First-principles data

## LiNbO3-type ZnGeO3 in R3c
MN12-SX results
calculated smallest direct gap: 3.269 eV
hole mass (harmonic mean over directions): 2.590 m_e